Simulation summary

We ran PBEsol on SrMoF₆ (#149) (ε_biax = -0.8% in the (112̄0) plane) and found that its lowest optical phonon at the zone centre (negative if imaginary) is -55.18 cm⁻¹.
When Hf₂N₂S (#194) is calculated with PET-MAD-S 1.6 (machine-learned potential), the lowest optical phonon at the zone centre (negative if imaginary) is 42.16 cm⁻¹, the mean lattice thermal conductivity at 300 K is 12.98 W/(m K), the lattice thermal conductivity across the c axis at 300 K is 16.37 W/(m K), the lattice thermal conductivity along the c axis at 300 K is 6.211 W/(m K) and the mean lattice thermal conductivity at 300 K with a single isotope of each element is 13.11 W/(m K).
When BaRh₂Mg₃ (#191) is calculated with HSE06, the lowest optical phonon at the zone centre (negative if imaginary) is 62.32 cm⁻¹.
We ran r²SCAN+rVV10 on bismuth tribromide (#12) and found that its lowest optical phonon at the zone centre (negative if imaginary) is 35.63 cm⁻¹.
When BeZn₃Te₄ (#215) (ε_biax = +3% in the (001) plane) is calculated with r²SCAN, the lowest optical phonon at the zone centre (negative if imaginary) is 60.98 cm⁻¹, the mean electronic relative permittivity is 7.644 and the long-wavelength refractive index (mean over directions) is 2.765.
When LaNi₃Cu₂ (#191) (under biaxial strain of +2.4% in the (0001) plane, other dimensions fixed) is calculated with HSE06, the lowest optical phonon at the zone centre (negative if imaginary) is 34.87 cm⁻¹.
We ran LDA on ordered Sn₀.₂₅Si₀.₇₅ (#59) (ε_biax = -0.75% in the (010) plane) and found that its lowest optical phonon at the zone centre (negative if imaginary) is 69.13 cm⁻¹.
We ran PET-OMAD-S+D3(BJ) (machine-learned potential) on ordered In₀.₈Ga₀.₂P (#44) and found that its lowest optical phonon at the zone centre (negative if imaginary) is 52.97 cm⁻¹, its mean lattice thermal conductivity at 300 K is 28.25 W/(m K) and its mean lattice thermal conductivity at 300 K with a single isotope of each element is 28.53 W/(m K).
When Pb₃CdSe₄ (#12) (ε_biax = -0.75% in the (010) plane) is calculated with PBEsol, the lowest optical phonon at the zone centre (negative if imaginary) is 47.93 cm⁻¹.
When zinc silicate (#121) is calculated with rigid-ion Morse (force field), the lowest optical phonon at the zone centre (negative if imaginary) is 190.8 cm⁻¹.
We ran PBEsol on LiO2Cl (C2/c) and found that its lowest optical phonon at the zone centre (negative if imaginary) is 98.11 cm⁻¹, its mean electronic relative permittivity is 3.285 and its long-wavelength refractive index (mean over directions) is 1.812.
We ran PET-MAD-S 1.6 (machine-learned potential) on ordered Rb₂Se₀.₅S₂.₅ (#8) and found that its lowest optical phonon at the zone centre (negative if imaginary) is 47.50 cm⁻¹.
We ran PBEsol on LaNiZnGe₂ (#119) and found that its lowest optical phonon at the zone centre (negative if imaginary) is 43.46 cm⁻¹, its resistivity from phonons at 300 K (in the basal plane) is 22.30 μΩ cm, its resistivity from phonons at 300 K (along c) is 29.30 μΩ cm, its electron-phonon coupling constant λ is 0.301 and its electrons' mean free path at 300 K is 8.921 nm.
When B₆AsP₃Sb₂ (#1) is calculated with PBEsol, the lowest optical phonon at the zone centre (negative if imaginary) is 126.4 cm⁻¹.
We ran MACE-MPA-0 (machine-learned potential) on Au₂HgGeS₂Te₂ (#5) (in the Ag₂HgGeS₂Te₂ lattice) and found that its lowest optical phonon at the zone centre (negative if imaginary) is 20.29 cm⁻¹.
When In₄SbPBi₂ (#82) (ε_biax = +3% in the (001) plane) is calculated with MACE-MPA-0 (machine-learned potential), the lowest optical phonon at the zone centre (negative if imaginary) is 35.14 cm⁻¹.
When fluorite-type CoSi2 (Fm-3m) (+2.25% shear strain between [110] and [001]) is calculated with LDA, the lowest optical phonon at the zone centre (negative if imaginary) is 339.4 cm⁻¹.
When BaRh₂O₆ (#162) is calculated with MACE-MPA-0 (machine-learned potential), the lowest optical phonon at the zone centre (negative if imaginary) is 80.65 cm⁻¹.
We ran r²SCAN on Ca₂SnGeAs₄ (#82) and found that its lowest optical phonon at the zone centre (negative if imaginary) is 55.07 cm⁻¹.
When CsGaH₄ (#216) is calculated with r²SCAN, the lowest optical phonon at the zone centre (negative if imaginary) is 73.14 cm⁻¹, the mean electronic relative permittivity is 2.489, the long-wavelength refractive index (mean over directions) is 1.578 and the birefringence (extraordinary less ordinary index) is 0.000.
We ran r²SCAN on NaBrF2 (P63/mmc) (-1.5% uniaxial strain along [0001]) and found that its lowest optical phonon at the zone centre (negative if imaginary) is -45.55 cm⁻¹, its mean electronic relative permittivity is 2.366, its long-wavelength refractive index (mean over directions) is 1.538 and its birefringence (extraordinary less ordinary index) is 0.266.
When ZnHg₂Cu₃ (#164) is calculated with r²SCAN, the lowest optical phonon at the zone centre (negative if imaginary) is 53.03 cm⁻¹.
When TaCo₂As₂ (#164) is calculated with PBEsol, the lowest optical phonon at the zone centre (negative if imaginary) is 123.1 cm⁻¹.
When ScGe (Cmcm) (+1.6% biaxial strain in the (001) plane, other dimensions held) is calculated with PET-MAD-S 1.6 (machine-learned potential), the lowest optical phonon at the zone centre (negative if imaginary) is 109.7 cm⁻¹.
We ran LDA on IBrCl2 (P-1) (at 8 GPa) and found that its lowest optical phonon at the zone centre (negative if imaginary) is 56.45 cm⁻¹.
When Mg₃Cu₂In (#123) (under biaxial strain of +1.5% in the (001) plane, other dimensions fixed) is calculated with HSE06 (remark: doubtful: this method may have relaxed the cell to another structure than the given one), the lowest optical phonon at the zone centre (negative if imaginary) is 63.28 cm⁻¹.
When ZrZnSn2 (P4/mmm) (on the lattice of ZrZnAl2) is calculated with PET-OMat-S (machine-learned potential), the lowest optical phonon at the zone centre (negative if imaginary) is 137.2 cm⁻¹.
When BaCuSiGe₂ (#107) is calculated with PET-OMat-S (machine-learned potential), the lowest optical phonon at the zone centre (negative if imaginary) is 103.3 cm⁻¹.
We ran PBEsol on BaSrZnTeO₆ (#216) and found that its lowest optical phonon at the zone centre (negative if imaginary) is -95.42 cm⁻¹ and its birefringence (extraordinary less ordinary index) is 0.000.
When Zr₂AuC (#166) is calculated with MACE-MPA-0 (machine-learned potential), the lowest optical phonon at the zone centre (negative if imaginary) is 71.32 cm⁻¹.
When ZnSiPSb (#9) (ε_biax = -1.5% in the (001) plane) is calculated with r²SCAN, the lowest optical phonon at the zone centre (negative if imaginary) is 76.44 cm⁻¹.
We ran PET-OMat-S (machine-learned potential) on In₅GaP₂Bi₄ (#5) (in the In₅GaAs₂Bi₄ lattice) and found that its lowest optical phonon at the zone centre (negative if imaginary) is 29.22 cm⁻¹.